Computed values

1. Mg₃Al₄Hf(HPO₄)₄(PO₄)₄·8H₂O(111) surface (P1): r2SCAN (remark: perhaps lowered by a distortion) surface energy σ 0.7 J/m2
2. Gd3BiO3 (C2/m), (20-1) surface: r2SCAN surface energy σ 0.9 J/m2
3. NiRhSb6 (C2/m), (110) surface, no spin: PBEsol surface energy σ 0.8 J/m2
4. As₃FeO₉(010) surface (Cc): r²SCAN+U surface energy σ 1.2 J/m2
5. Zr3GaO (Cmcm), (130) surface: r2SCAN surface energy σ 1.6 J/m2
6. CaLa₄N₄(001) surface (I4/m): r2SCAN surface energy σ 0.6 J/m2
7. BNiTa₄(111) surface (P4/nbm), spin-paired calculation: r2SCAN surface energy σ 2.9 J/m2
8. AlBaMg₁₁(021) surface (C2/m): r2SCAN surface energy σ 0.7 J/m2
9. Al3O3N (R-3m), (01-12) surface: r²SCAN+rVV10 (remark: may be polar) surface energy σ 2.2 J/m2
10. ordered Cd₀.₁₂₅Zn₀.₈₇₅Se(331) surface (F4̄3m): r2SCAN surface energy σ 0.5 J/m2
11. IrTiZr(112) surface (Imma): r2SCAN surface energy σ 2.4 J/m2
12. AgCuGeTe₄Zn(123) surface (I4̄): r²SCAN+rVV10 surface energy σ 0.5 J/m2
13. Ga₃Ir₄Mn(010) surface (Pmmm): r2SCAN surface energy σ 1.8 J/m2
14. In₃₁RuS₃₂Te₁₆(110) surface (Cm): r²SCAN+rVV10 (remark: may be polar) surface energy σ 0.5 J/m2
15. GaV₇(001) surface (I4/mmm): r2SCAN surface energy σ 2.2 J/m2
16. RhSn₄Sr(041) surface (Cmcm): RPBE surface energy σ 0.4 J/m2